r²SCAN+D4 run on ordered InP0.25As0.5Sb0.25 in No. 82, neutral As self-interstitial, cell size N_atoms = 32 finished: total magnetic moment per cell = 0.926 Bohr magnetons, maximum spin magnetic moment on a single atom = 0.261 Bohr magnetons
PET-OMAD-S (machine-learned potential) run on C2CaRhRu in No. 119 finished: elastic tensor component C44 = 20.80 GPa, VRH Poisson's ratio = 0.300
MACE-MPA-0 (machine-learned potential) run on CoS4Zr2 in No. 8, (0 1 0)-oriented surface, 5.4 Å slab finished: γ_surf = 0.93 J/m^2
DFT (LDA) run on PtAgCu2 in P4/mmm, (110) surface, 7.9 Å film (remark: doubtful) finished: E_vac − EF = 5.18 eV